Pb4Cu4TeSSe4 in P-1, +2.4% biaxial strain in the (100) plane, other dimensions held; vdW-DF3-opt2; strain energy per atom: 6.736 meV atom⁻¹; mean in-plane stress (negative in compression): 2.193 GPa
ReMoVSe5Te in Cm, monoclinic, +5.4% shear strain between [010] and [100]; rev-vdW-DF2; strain energy per atom: 5.103 meV atom⁻¹; σ_shear: 1.422 GPa